formula & symmetry & system & lab value & functional & remark & result \\
\hline
In3Ga3Sb2P4 & Cm & -0.8% biaxial strain in the (001) plane & - & PBEsol & without LO-TO splitting & highest-frequency Γ mode without LO–TO splitting 344 cm^-1 \\
Hf2MoN3 & Immm & - & - & PET-OMAD-S (machine-learned potential) & - & compression modulus 254 GPa \\
ordered YTe$_{0.75}$Se$_{1.25}$ & Fmm2 & - & - & PET-MAD-S 1.6 (machine-learned potential) & - & volume 25.2 Å^3/atom \\
CaRu$_3$SnGe & P$\bar{6}$m2 & - & - & LDA & - & mean density of states in a window of roughly ±0.2 eV centred on E$_F$ 1.366 states/eV per atom; largest local magnetic moment (spin contribution) 0.004 Bohr magnetons \\
Ga$_3$BP$_4$ & P$\bar{4}$m2 & +2.25% biaxial strain in the (001) plane & - & PBEsol & - & strain energy 9.189 meV per atom; average in-plane stress (tensile positive) 3.579 GPa \\
ZnBiInS4 & Imma & - & - & PET-MAD-S 1.6+D3(BJ) (machine-learned potential) & - & compression modulus 70 GPa \\
NaICl2 & C2/c & +1% biaxial strain in the (001) plane & - & r2SCAN & without LO-TO splitting & highest-frequency Γ mode without LO–TO splitting 262 cm^-1 \\
Ba$_2$CdB$_2$O$_6$ & C2/m & - & - & r2SCAN+D3(BJ)-ATM & - & E$_f$ -2.73 eV per atom \\
cubic Ca$_2$Si & - & +1.5% uniaxial strain along [001] & - & r2SCAN & - & strain energy 1.755 meV per atom; σ$_{uniaxial}$ (tensile > 0) 1.257 GPa \\
K$_2$NaSb & F$\bar{4}$3m & - & - & WC & - & volume 32.5 Å^3/atom \\
ordered AlP$_{0.5}$Sb$_{0.5}$ & P3m1 & at 2 GPa & - & GAM & - & calculated minimum direct band gap 0.416 eV \\
BN & F$\bar{4}$3m & - & thermal conductivity = 6 W/(cm K) (cubic, 300 K) & r2SCAN & - & direction-averaged lattice contribution to the thermal conductivity at 300 K 836.0 W/(m K); κ$_l$,avg (300 K, no isotope scattering) 1870 W/(m K) \\
KNa2POS3 & Cm & +4.5% biaxial strain in the (001) plane & - & r2SCAN & - & maximum first-shell bond length around oxygen 1.531 Å; lattice strain perpendicular to the (001) planes -7.986 % \\
ZrNbSb & I4/mmm & - & - & PBEsol & - & elastic tensor component C$_{33}$ 264.8 GPa; elastic tensor component C$_{44}$ 36.21 GPa; Poisson's ratio from the Hill-averaged bulk and shear moduli 0.362 \\
ordered TiIn$_{0.5}$Ga$_{0.5}$ & P4/mmm & - & - & PET-OMat-S (machine-learned potential) & - & wavenumber of the lowest-lying optical phonon at the Brillouin zone centre (negative if imaginary) 97.17 cm^-1 \\
HgCP$_2$ & P2$_1$/c & - & - & rVV10 & - & E$_f$ 0.56 eV per atom \\
Ca2BiSbO6 & R-3 & - & - & r2SCAN & - & calculated minimum direct band gap 3.517 eV \\
Ga$_3$P$_2$Sb & I$\bar{4}$m2 & at 1.5 GPa & - & r2SCAN & - & wavenumber of the lowest-lying optical phonon at the Brillouin zone centre (negative if imaginary) 71.53 cm^-1; direction-averaged lattice contribution to the thermal conductivity at 300 K 29.28 W/(m K); lattice thermal conductivity κ$_⊥$ (normal to c) at 300 K 33.30 W/(m K); κ$_l$,avg (300 K, no isotope scattering) 30.54 W/(m K) \\
MgFeNi2C & P4/mmm & - & - & PET-OMat-S (machine-learned potential) & - & E$_f$ -0.11 eV per atom \\
ordered Cu$_3$Te$_{1.5}$Se$_{0.5}$ & R3 & - & - & MACE-MPA-0 (machine-learned potential) & - & Hill-averaged shear modulus G$_H$ 15.93 GPa; Young's modulus (Voigt–Reuss–Hill average) 43.52 GPa; elastic tensor component C$_{11}$ 90.98 GPa; elastic tensor component C$_{12}$ 46.84 GPa; elastic tensor component C$_{13}$ 39.48 GPa; elastic tensor component C$_{33}$ 63.92 GPa \\
V$_2$WO$_8$ & Cm & - & - & MACE-MPA-0 (machine-learned potential) & - & volume 13.5 Å^3/atom \\
ordered Ba$_{0.5}$Sr$_{2.5}$SiO$_5$ & Fmm2 & - & - & HSE06 & - & calculated E$_g$ 5.22 eV \\
Ti$_5$WGa$_2$ & I4/mmm & - & - & r2SCAN & - & density 7.281 g cm⁻³; mean distance to the closest neighbouring atom 2.750 Å; lattice constant a 4.604 Å; unit-cell edge length c 12.11 Å; mean distance d$_{avg}$ of the 14 nearest atoms from the Ga site 2.942 Å \\
Zr$_4$GeC$_2$P & P$\bar{6}$m2 & - & - & PET-OMAD-S (machine-learned potential) & - & compression modulus 152 GPa \\
TaZr$_3$C$_2$N$_2$ & P$\bar{6}$m2 & on the lattice of TaNb3C2N2 & - & LDA & - & mean density of states in a window of roughly ±0.2 eV centred on E$_F$ 0.344 states/eV per atom \\
CaPbZr$_2$O$_6$ & Imm2 & - & - & SevenNet-l3i5 (machine-learned potential) & - & volume 14.1 Å^3/atom \\
TaPt & P4/mmm & - & - & PET-OMAD-S (machine-learned potential) & - & volume 15.9 Å^3/atom \\
SrAu$_5$ & F$\bar{4}$3m & - & - & r2SCAN+SOC & - & calculated E$_g$ 0.00 eV \\
MgIn$_2$Se$_4$ & I$\bar{4}$2m & -0.8% biaxial strain in the (110) plane & - & WC & without LO-TO splitting & highest-frequency Γ mode without LO–TO splitting 289 cm^-1 \\
ordered In$_{0.5}$Al$_{0.5}$P$_{0.25}$Sb$_{0.75}$ & R3m & - & - & LDA & - & volume 28.9 Å^3/atom \\
HgZn$_5$S$_6$ & P3m1 & - & - & r2SCAN & - & lattice constant a 3.856 Å; unit-cell edge length c 19.14 Å; density 4.850 g cm⁻³; mean distance to the closest neighbouring atom 2.346 Å \\
Ba2CuZnGe2 & P-6m2 & - & - & r2SCAN & - & E$_f$ -0.50 eV per atom \\